Simulation summary

Compound, Case, Theory, Remark, Polarization switching barrier [meV per 4-atom cell]
two-dimensional SnSe monolayer with the SnS-type lattice, "at +4% strain along the zigzag axis with the other axis held, uniform polarization reversal at fixed lattice", DFT (r2SCAN), not checked against measurements, 107.20
two-dimensional SnTe monolayer with the SnS-type lattice, "at -2% strain along the armchair axis with the other axis held, uniform polarization reversal at fixed lattice", HSE06 on r²SCAN+rVV10 geometries, not checked against measurements; rough at this method's coarser settings; not at this method's own saddle, 1.32
two-dimensional GeS monolayer with the SnS-type lattice, uniform polarization reversal at fixed lattice, r²SCAN+rVV10, not checked against measurements, 597.30
an SnS-type monolayer of GeSe, "at -2% strain along the armchair axis with the other axis held, uniform polarization reversal at fixed lattice", DFT (PBEsol), not checked against measurements, 5.97
an SnS-type monolayer of SnS, "at +4% strain along the zigzag axis with the other axis held, uniform polarization reversal at fixed lattice", HSE06 on r²SCAN+rVV10 geometries, not checked against measurements; not at this method's own saddle, 79.01